DFT results

1. hexagonal TbCuIn (P-62m): DFT (r2SCAN) In-site V_zz -6.54 ×10²¹ V/m², asymmetry parameter of the electric field gradient at In 0.01, size of the In NMR quadrupolar coupling C_Q 122 MHz, highest nuclear quadrupole resonance frequency of indium 20.3 MHz
2. Cs2LiInAs2 (Ibam): r2SCAN+rVV10 Cs-site V_zz -1.89 ×10²¹ V/m², asymmetry parameter of the electric field gradient at Cs 0.85, size of the Cs NMR quadrupolar coupling C_Q 0.157 MHz, highest nuclear quadrupole resonance frequency of cesium 0.031 MHz, Li-site V_zz 0.093 ×10²¹ V/m², asymmetry parameter of the electric field gradient at Li 0.66
3. orthorhombic BaCaCuGe3 (Fmmm): DFT (r2SCAN) Ba-site V_zz 2.77 ×10²¹ V/m², asymmetry parameter of the electric field gradient at Ba 0.24, size of the Ba NMR quadrupolar coupling C_Q 15.8 MHz, highest nuclear quadrupole resonance frequency of barium 7.98 MHz, Ca-site V_zz 0.26 ×10²¹ V/m², asymmetry parameter of the electric field gradient at Ca 0.39
4. Cs2MnP2Se6 (P21/c): r2SCAN+rVV10 Cs-site V_zz 5.20 ×10²¹ V/m², asymmetry parameter of the electric field gradient at Cs 0.77, size of the Cs NMR quadrupolar coupling C_Q 0.431 MHz, highest nuclear quadrupole resonance frequency of cesium 0.086 MHz, Mn-site V_zz -1.02 ×10²¹ V/m², asymmetry parameter of the electric field gradient at Mn 0.53